Calculations on amorphous Ba0.9Hf0.1O1.1 on Ge with r2SCAN (remark: a learned potential made the glass; this method failed its lab check) yield a dielectric film density of 5.414 g/cm3 and an insulator ε_∞ of 3.586.
Calculations on Al0.7Ga0.3O1.5 deposited on gallium nitride with r2SCAN (remark: a learned potential made the glass) yield a dielectric film density of 3.604 g/cm3 and an insulator ε_∞ of 2.867.
With r2SCAN, we obtain for amorphous Sr0.8Y0.2O1.1 on GaN (remark: a learned potential made the glass) a dielectric film density of 4.396 g/cm3 and an insulator ε_∞ of 3.366.
With r2SCAN, we obtain for amorphous Ti0.8Si0.2O2 on monolayer MoS2 (remark: a learned potential made the glass; this method failed its lab check) a dielectric film density of 2.712 g/cm3 and an insulator ε_∞ of 3.551.